Computed values

r2SCAN meta-GGA predicts that YCu5S4 (Immm) has a distance to the next valence band of 0.09 eV. r²SCAN+rVV10 predicts that CsRb2Cl3 (Immm) has a distance to the next valence band of 0.00 eV. r²SCAN+rVV10 predicts that NH4Mg(HSO4)(SO4)·2H2O (P-1) has a distance to the next valence band of 0.09 eV. r2SCAN meta-GGA gives ZrO(SO4) (Pnma) a distance to the next valence band of 0.00 eV. r2SCAN meta-GGA predicts that Na2Sn2Ge2O7 (P-3) has a distance to the next valence band of 2.08 eV. r²SCAN+rVV10 predicts that KNaAg2I4 (I222) has a distance to the next valence band of 0.92 eV. r²SCAN+rVV10 gives Ag(XeF2)2(PF6) (I4/mcm) a distance to the next valence band of 0.00 eV. r2SCAN meta-GGA predicts that Ba2YGaO5 (P2_1/c) has a distance to the next valence band of 0.00 eV. r²SCAN+rVV10 predicts that C15H17F2NO2 (P2_1) has a distance to the next valence band of 0.04 eV. r2SCAN meta-GGA gives Zn3Al2S6 (R3) a distance to the next valence band of 0.16 eV. r²SCAN+rVV10 gives C8H18N10S2 (P-1) a distance to the next valence band of 0.22 eV. r²SCAN+rVV10 predicts that RbBiSe2 (R-3m) has a distance to the next valence band of 0.37 eV.